First-principles data

the transition state for diffusion of N into the Al-terminated γ-TiAl(110) surface, indices of the four-atom cell, the most weakly bound atom of an adsorbed layer of 4.4 N atoms/nm² (3 per cell), with the others left on the surface, between its most stable site up to 2.15 Å deep and that 2.15 to 5 Å deep
functional: rev-vdW-DF2
largest displacement of a host atom (in the cell, from all its N atoms together): 0.41 Å
strain energy of the host lattice (in the cell, from all its N atoms together): 1.13 eV

transition state of phosphorus in-diffusion at the Al–Sc-terminated Al3Sc(111) surface, phosphorus coverage 1.1 nm⁻², connecting the most favorable sites at most 2.15 Å and 2.15–4.3 Å beneath the surface
functional: rev-vdW-DF2
remark: the saddle leads to a state with a displaced host atom
largest displacement of a host atom: 0.79 Å
strain energy of the host lattice: 1.90 eV

ferromagnetic Ni(100) with subsurface interstitial S, 1.8 sulfur atoms per nm², in the most stable of the sites lying 2.15 to 4.3 Å under the surface
functional: rev-vdW-DF2
remark: a host atom moved far off its site
largest displacement of a host atom: 1.36 Å
strain energy of the host lattice: 2.65 eV

interstitial O in the subsurface of Co/Si-terminated CoSi2(110), least tightly bound of 4 adsorbed O per cell (4.9 per nm²), incorporated at its most favorable site 2.15 to 4.3 Å into the slab, with the others kept on the surface
functional: rev-vdW-DF2
largest displacement of a host atom (in the cell, from all its O atoms together): 0.56 Å
strain energy of the host lattice (in the cell, from all its O atoms together): 1.48 eV